PBE+D3(BJ) run on cubic ClCsO₄ in F-43m, +1% [110] uniaxial strain (remark: doubtful) finished: harmonic mean of the directional hole effective masses = 4.246 mₑ